With r2SCAN+D3(BJ), we obtain for LiGaSe2 (lithium gallium selenide) (Pccm) (Pccm chemical order, 50% hetero-pairs) an energy relative to the Ibam order of 22.02 meV/atom.